{"compound": "Al5Cu4Rh", "space_group": "C2/m", "system": "ε_biax = +1.5% in the (010) plane", "method": "r2SCAN+rVV10", "DOS within ~0.2 eV of E_F [states/eV per atom]": 0.267, "strain energy E_s [meV/atom]": 5.216, "⟨σ_∥⟩ (tension positive) [GPa]": 3.982}
{"compound": "HfPd3Si5", "space_group": "Imm2", "method": "HSE", "DOS within ~0.2 eV of E_F [states/eV per atom]": 0.240}
{"compound": "CuGa2Zn", "space_group": "Cmcm", "system": "ε_biax = -2% in the (010) plane", "method": "HSE", "DOS within ~0.2 eV of E_F [states/eV per atom]": 0.241, "strain energy E_s [meV/atom]": 5.413, "⟨σ_∥⟩ (tension positive) [GPa]": -2.263}
{"compound": "Heusler TiRu2Ga", "space_group": "Fm-3m", "method": "GGA-PBEsol", "DOS within ~0.2 eV of E_F [states/eV per atom]": 0.875, "mean carrier speed at the Fermi energy [10⁵ m/s]": 3.369, "G_VRH [GPa]": 98.06, "Hill-averaged Young's modulus [GPa]": 258.4, "C11 [GPa]": 341.6, "C12 [GPa]": 182.7}